## a-Si₃N₄ surface model with 4.3 NH₂ sites and 4.3 NH sites per nm², etch step (*N)3SiF + HCl(g) → (*N)2SiClF + *NH (HCl breaking the Si-N back bond), 1.16 nm² slab cell, reaction at the Si with starting bonds of 1.61 Å to F and 1.74, 1.74 and 1.75 Å to N, of which the 1.74 Å one is cleaved
r2SCAN+rVV10 results
remark: one patch of a glass that a learned potential made; one site of one small amorphous model; the saddle covers only a later part of the step; the surface is metastable, as it has a lower form
zero-point energy correction to the TS energy with respect to the isolated reactants: 0.12 eV